DFT results

* Ge4SnSiN8 (Pm): PBE+D3(BJ) (remark: doubtful: it includes the strain energy of another functional's geometry) alloy formation enthalpy from the Pm parent compounds Ge2SiN4 and Ge2SnN4 28.39 meV atom⁻¹